LAK on r2SCAN geometries predicts that a Ga atom (bonded to 4 O; 2.69 Å from the defect) at interstitial H (charge -1; as a hydroxyl; nearest metals Ga at 2.4 Å, In at 2.7 Å, Ga at 2.7 Å, In at 2.9 Å and Ga at 3.2 Å) in amorphous InGaZnO4 (cooled at 3 K/ps) (remark: such values missed their lab check; a learned potential made the glass; it may ionize in a larger cell; metals trap two of the electrons, and in HSE06 such forms are almost never as stable as charge +1) has a quadrupole coupling C_Q of ⁷¹Ga of 11.8 MHz.